Computed values

Formula; Symmetry; System; Method; Remark; Result
RbGeSbBr6; P312; (11-20) facet, 10.8 Å film; HLE16; -; ionization potential 7.9 eV
VMoTaO6; P-42_1m; (0 0 1) facet, 17.1 Å film; HSE12; doubtful: it includes the strain energy of another functional's geometry; surface energy per unit area 2.3 J m-2
VWGe4; P4/mmm; -; DFT (PBEsol); -; volume per atom 15 Å³ per atom
LaNiAu2; Cmcm; (110) surface, 11.5 Å film; HISS; doubtful: it includes the strain energy of another functional's geometry; surface energy per unit area 1.2 J m-2